Simulation summary

* LaIr₂PdAl₄ (R3̄m): r²SCAN Re(ε) at 633 nm -2.8, absorptive part ε2 of the complex permittivity for 633 nm light 16
* GeO₂ (Pna2₁): r²SCAN ΔE_hull 73 meV atom⁻¹, cohesive energy 4.93 eV atom⁻¹, D_calc 3.76 g/cm3 [experiment: GeO2 (phase not stated): cohesive energy 5.01 eV per atom (heats of formation); GeO2 (tetragonal, P42/mnm): density 6.24 g/cm³]
* YPd₆Si₄ (P6̄m2): r²SCAN elastic tensor component C11 244 GPa, elastic tensor component C12 134 GPa, elastic tensor component C13 141 GPa, elastic tensor component C33 232 GPa, elastic tensor component C44 64.6 GPa
* V₃Zn₃Al (P6₃/m): r²SCAN volume 14.1 Å³/atom